OFR2 run on cubic Sr2ScAlO6 in Fm-3m finished: E_f = -2.82 eV/atom
HSE06 run on tetragonal CdAg2ZrS4 in I-4 finished: computed bandgap = 2.64 eV